Calculations on the band of the symmetric Mo-O stretch of O bonded to Hf and Mo (mixed with the bend of OH bonded to two Hf; 2 modes per cell) at the reacting site after the step O-H* + MoO2Cl2 → O-MoO2Cl* + HCl on amorphous HfO2 with 6.7 OH per nm² (1.2 nm² cell) with PBEsol (remark: one small patch, and a learned potential made the glass; the product may have lower forms) yield a mean length of the bonds involved in the stretch of 1.788 Å.